Computed values

[PBEsol] In2AlN3 (P-3m1): modulus of rigidity (Hill average) = 117.2 GPa, Young's modulus (Voigt–Reuss–Hill average) = 294.6 GPa, C11 = 367.1 GPa, C12 = 136.2 GPa, C13 = 96.45 GPa
[PBEsol] antifluorite K2S: modulus of rigidity (Hill average) = 10.06 GPa, Young's modulus (Voigt–Reuss–Hill average) = 25.86 GPa, C11 = 36.16 GPa, C12 = 12.11 GPa, C44 = 8.92 GPa, max. Γ phonon freq. (computed cell) = 186.8 cm-1